HSE06@PBE gives a 2D sheet of trigonal HfSSe (space group #156) (1-layer) (remark: doubtful: the k-mesh, or the interpolation on it, may be too coarse) an electron affinity χ of 4.6 eV.